| crystal | space group | system | method | remark | Q (V_Nb mechanism, equilibrium, Nb-rich, from the most stable site) [eV] | activation energy for Nb-vacancy-mediated diffusion at equilibrium under N-rich conditions, referenced to the most stable site [eV] |
|---|---|---|---|---|---|---|
| NbN | P-6m2 | Ru dissolved, rich conditions defined by equilibrium with the elemental solids or by vacancy formation energies falling to zero, other intermetallic or compound phases disregarded | optB86b-vdW on r²SCAN geometries | the same calculation in r2SCAN missed its lab check | 5.86 | 3.19 |